According to HISS, the (110) facet of Ag1 As1 O3 (C2/m) (16.3 Å thick) has an electron affinity (EA) of 4.67 eV. According to OFR2, the (101) facet of scheelite-type LiLuF4 (9.2 Å thick) has a calculated E_g^dir of 6.202 eV. Experimentally, bulk LiLuF4 (scheelite, I41/a) has a band gap of 11.0 eV. According to DFT-r2SCAN, a neutral Ta-on-Ir antisite in TaIrSi (Pnma) (24-atom cell, from the pure elements) has an E_form of 2.23 eV. According to DFT-r2SCAN, a neutral Te vacancy (site 1 of 3) in TaW3Se5Te3 (P3m1) (48-atom cell) (remark: doubtful: the cells may differ in a second way, such as a distortion that only some of them made, so their differences needn't come from the stated change) has a density of states within about 0.4 eV of the Fermi energy of 0.272 states/eV per atom. According to DFT-r2SCAN, substitutional S on the Se site in In1 Pd5 Se1 (P4/mmm) (site fraction 1/4) has an a of 4.038 Å, a cell parameter along the c axis of 7.023 Å, an average bond length at the dopant site (8 nearest neighbors) of 2.495 Å and a relative change in volume per atom of -1.100 %. According to DFT-PBEsol, Al3 Cr1 La2 (P6_3/mmc) has a min. optical phonon freq. at Γ (imag. as negative) of 71.88 cm⁻¹. At the DFT-PBEsol level, the (11-20) facet of Cd1 In4 P4 Se1 (R3m) (8.4 Å thick) shows an electron affinity (EA) of 4.09 eV. According to rev-vdW-DF2, ordered HfSe0.25S0.25Te1.5 (P3m1) has a ΔH_f of -1.00 eV per atom. According to DFT-r2SCAN, the (11-20) facet of Pb2 Sr1 Te3 (P-3m1) (4.6 Å thick) has an electron affinity (EA) of 2.67 eV. According to vdW-DF3-opt1, Zr3N (P-31c) has an atomic volume of 17.9 Å^3/atom. According to DFT-r2SCAN, Cr3Rh4 (I4/mmm) has an a of 2.638 Å, a cell parameter along the c axis of 25.78 Å, a density of 10.51 g cm⁻³, an average nearest-neighbor distance ⟨d_NN⟩ of 2.540 Å and a min. internuclear distance of 2.537 Å. According to DFT-PBEsol, neutral H at an interstitial site in As1 Rh1 Zr1 (P31m) (27-atom cell, chemical potentials of the pure elements) has an E_form of 0.45 eV. At the MS-B86bl level, In1 Sc2 Se1 (R-3m) shows a density of states within about 0.4 eV of the Fermi energy of 0.476 states/eV per atom. At the DFT-r2SCAN level, ordered Ga0.6Al0.4P0.6Sb0.4 (Imm2) shows a ΔH_f of -0.42 eV per atom. At the DFT-HSE06 level, the (010) facet of Te3 Ti1 Zr1 (P2_1/m) (7.6 Å thick) shows an ionization potential (IP) of 4.84 eV. At the vdW-DF3-opt1 level, As2 P1 S6 (P-31m) shows a density of states within about 0.4 eV of the Fermi energy of 0.302 states/eV per atom. At the r2SCAN+SOC level, the (110) facet of Al3 Y4 Zn1 (P4/mmm) (7.5 Å thick) (remark: doubtful) shows a density of states within about 0.2 eV of the Fermi energy of 0.877 states/eV per atom. At the DFT-HSE06 level, HgMoNi2 (P4/mmm) shows a bulk modulus K of 181 GPa. At the DFT-HSE06 level, a neutral Ta vacancy (site 1 of 2) in a sheet of Ta2W2MoS10 (30-atom cell) shows a calculated largest spacing between adjacent energy levels near the Fermi level of 0.210 eV and a calculated occupied-unoccupied gap of 0.000 eV. At the mBEEF level, neutral O at an interstitial site in Rh5 Ru4 (I4/mmm) (supercell of 27 atoms) shows a density of states within about 0.4 eV of the Fermi energy of 0.880 states/eV per atom. At the DFT-r2SCAN level, Bi1 Nb1 Zr1 (Fmmm) shows a density of states within about 0.4 eV of the Fermi energy of 0.538 states/eV per atom, a VRH shear modulus G of 29.40 GPa, a VRH Young's modulus of 81.01 GPa, a VRH Poisson's ratio of 0.378, a longitudinal sound velocity v_l (polycrystalline) of 3.934 km s⁻¹ and a polycrystalline shear wave velocity of 1.743 km s⁻¹. At the HISS level, substitutional Mo on the Ir site in Ge4 Ir1 (P3_121) (site fraction 1/6) shows a density of states within about 0.4 eV of the Fermi energy of 0.229 states/eV per atom. At the DFT-HSE06 level, the (11-20) facet of Co1 Cu1 Ir1 Rh1 (P3m1) (6.6 Å thick) (remark: doubtful: it includes the strain energy of another functional's geometry) shows a surface energy of 2.07 J/m². At the DFT-HSE06 level, substitutional Mn on the Ni site in L12 Ni3In (8.33% Mn doping) (remark: doubtful: this method may have relaxed the cell to another structure than the given one) shows a density of states within about 0.4 eV of the Fermi energy of 0.316 states/eV per atom, a spin polarization near the Fermi level of -12.41 %, a net spin magnetisation per cell of 9.655 Bohr magnetons and a highest spin moment of any atom of 4.132 Bohr magnetons. According to MS1, substitutional Co on the Ag site in chalcopyrite AgGaSe2 (site fraction 1/8) has a net spin magnetisation per cell of 2.074 Bohr magnetons and a highest spin moment of any atom of 2.113 Bohr magnetons. According to PET-OMat-S (machine-learned potential), Au6 In2 Sn1 (C2/m) has a ΔH_f of -0.13 eV per atom. At the DFT-r2SCAN level, Cu substituting for Pt in PtPd6Au (P4/mmm) (1 in 4) shows a density of states within about 0.4 eV of the Fermi energy of 1.416 states/eV per atom. According to DFT (LDA), substitutional Bi on the Pb site (6-fold site) in O4 Pb3 (P4_2/mbc) (site fraction 1/12) (remark: doubtful: the moment doesn't fit the electron count, so bands are partly filled on this k-mesh) has a net spin magnetisation per cell of 0.606 Bohr magnetons and a highest spin moment of any atom of 0.104 Bohr magnetons. According to DFT-r2SCAN, substitutional Bi on the Se site in Cd2 Mg1 S1 Se2 (Imm2) (site fraction 1/10) has a net spin magnetisation per cell of 1 Bohr magnetons and a highest spin moment of any atom of 0.291 Bohr magnetons. At the BEEF-vdW level, substitutional Pt on the Cu site in Ag1 Cu2 Sc4 Zn1 (R-3m) (site fraction 1/8) shows a density of states within about 0.4 eV of the Fermi energy of 0.925 states/eV per atom. According to DFT-r2SCAN, the (11-20) facet of C2 Sb1 Sc4 Te1 (P-6m2) (6.9 Å thick) has an average nearest-neighbor distance ⟨d_NN⟩ of 2.340 Å, a distance between the top and bottom atomic planes of the slab of 6.928 Å and a min. internuclear distance of 2.124 Å. At the mTASK level, Ag2 Mg1 Si1 Te4 (I-42m) shows a hole conductivity effective mass (directional harmonic mean) of 0.365 m_e.